monoclinic C4H6CuO6 (space group P21/c) / r2SCAN+rVV10 / calculated direct gap E_g^dir 1.90 eV
orthorhombic RbCuPuS3 (space group Cmcm) / r2SCAN+rVV10 shifted to the HSE06 gap / calculated optical absorption onset relative to E_g 0.42 eV / absorption threshold for vertical transitions at α = 10 μm⁻¹ 1.84 eV / ideal solar conversion efficiency of a 0.5 micron thick PV cell without phonon-assisted absorption 20.3 %
monoclinic Sr2Pt2In3 (space group C2/m) / DFT (r2SCAN) / worst-axis ρ_0λ 31.9 ×10⁻¹⁶ Ω m²
monoclinic LiUI4Cl2 (space group C2) / r2SCAN+rVV10 / DOS effective mass m_d* of the conduction band 17 m0 / effective density of states for electrons at T = 300 K 1.7e+21 per cm³ / E(next same-spin CB) − E(lowest CB) 0.00 eV / m_h* 1.7 m0 / hole DOS effective mass 3.5 m0 / N_V (300 K) 1.6e+20 per cm³
DyAl2 (space group Fd-3m) / DFT (r2SCAN) / reflectance (λ = 450 nm) 57 % / reflectance (λ = 550 nm) 65 % / reflectance (λ = 633 nm) 62 % / reflectance (λ = 650 nm) 60 %
BaHfSe3 (space group C2/c) / r2SCAN+rVV10 shifted to the HSE06 gap / refractive index extrapolated to infinite wavelength 3.14 / high-frequency relative permittivity 9.87 / index of refraction at 589 nm 2.50 / birefringence in the long-wavelength limit 0.530 / birefringence at 589 nm 1.115 / absorption threshold for vertical transitions at α = 1 μm⁻¹ 0.57 eV
hexagonal Y3PtIn3Si2 (space group P-62m) / DFT (r2SCAN) / mean atoms-in-molecules (AIM) basin volume for Y 16.4 Å³ / mean atoms-in-molecules (AIM) basin volume for Pt 26.0 Å³ / mean atoms-in-molecules (AIM) basin volume for In 21.7 Å³ / mean atoms-in-molecules (AIM) basin volume for Si 27.3 Å³
tetragonal La2Ni4AgSb3 (space group P-4m2) / DFT (r2SCAN) / electronic density of states N(E_F) with SO coupling 0.45 per eV per atom
β-TaON (space group P21/c) / DFT (r2SCAN) / average QTAIM charge of Ta 2.84 e / average QTAIM charge of O -1.26 e / average QTAIM charge of N -1.58 e
trigonal Sc3Cu2Zn (space group P-3m1) / DFT (r2SCAN) / width of the energy range where the principal components of Re ε differ in sign 0.00 eV / absorptive part ε_2 of the interband dielectric function averaged from 800 to 2500 nm 17
cubic Ba2AlNpS6 (space group Fm-3m), 237Np nuclear gamma resonance (NGR) spectrum / DFT (r2SCAN) / Np isomer shift relative to NpAl2 -18 mm/s / nuclear quadrupole coupling constant of neptunium 0.00 mm/s
Pb3O2(SO4) (space group Cmcm) / r2SCAN+rVV10 / heat of formation -1.46 eV per atom; vs measured: Pb3O2(SO4) (P21/m): formation enthalpy = -1373.1 kJ/mol (298 K)
tetragonal CaMgAu (space group P4/nmm) / DFT (r2SCAN) / lightness (L*) 87 / CIELAB red-green coordinate a* -1 / CIE b* 0.00 / C*_ab 1
tetragonal Co2Pd9Cu (space group P4/mmm) / DFT (r2SCAN) / magnitude of e²qQ/h at the Cu site 1.34 MHz / highest NQR transition frequency for Cu 0.671 MHz
LiTaO3 (space group P-1) / DFT (r2SCAN) / average QTAIM charge of Li 0.91 e / average QTAIM charge of Ta 2.99 e / average QTAIM charge of O -1.30 e
orthorhombic PaRuB4 (space group Cmmm) / DFT (r2SCAN) / ω_p 3.01 eV / root-mean-square Fermi velocity 2.93 ×10⁵ m/s / ρλ 17.3 ×10⁻¹⁶ Ω m² / ω_p,min 1.89 eV / maximum plasma frequency 3.97 eV / resistivity × MFP along the best axis 10.4 ×10⁻¹⁶ Ω m²
Ca2RhZn3 (space group P63/mmc) / DFT (r2SCAN) / reflectance (λ = 450 nm) 56 % / reflectance (λ = 550 nm) 60 % / reflectance (λ = 633 nm) 61 % / reflectance (λ = 650 nm) 62 %
monoclinic AgZnNi2F8 (space group C2/m) / r2SCAN+U / hole effective mass along [010] 10 m0 / hole effective mass m_h* at 2° from [001] 15 m0 / hole effective mass at 2° from the normal to the bc plane 35 m0
orthorhombic CrSnO(BO3) (space group Pnma) / r2SCAN+U shifted to the HSE06 gap / refractive index extrapolated to infinite wavelength 2.12 / high-frequency relative permittivity 4.47 / index of refraction at 589 nm 2.19 / birefringence in the long-wavelength limit 0.168 / birefringence at 589 nm 0.207 / Abbe value 19
rhombohedral Ca2LuSbO6 (space group R-3) / DFT (r2SCAN) / zz component of the O electric-field-gradient tensor in its principal axis system 7.00 ×10²¹ V/m² / EFG asymmetry (O) 0.26 / magnitude of e²qQ/h at the O site 4.34 MHz / highest NQR transition frequency for O 1.28 MHz
monoclinic CsCu2Sc3Te6 (space group C2/m) / r2SCAN+rVV10 / 5p-projected electron count per Cs site in the occupied bands 6.0 / occupied Cs 5p band centre relative to the VBM -9.51 eV / 3d-projected electron count per Cu site in the occupied bands 9.8 / occupied Cu 3d band centre relative to the VBM -2.78 eV / 3d-projected electron count per Sc site in the occupied bands 1.7 / occupied Sc 3d band centre relative to the VBM -2.80 eV
orthorhombic NdOsO4 (space group Pna21) / hybrid DFT (HSE06) (remark: 4f levels left out) / calculated energy band gap 2.10 eV
Y2RuIr3Si4 (space group P-4m2) / DFT (r2SCAN) / reflectance (λ = 450 nm) 48 % / reflectance (λ = 550 nm) 47 % / reflectance (λ = 633 nm) 49 % / reflectance (λ = 650 nm) 49 %
C14 TiMn2 / DFT (r2SCAN) / bulk modulus K 87 GPa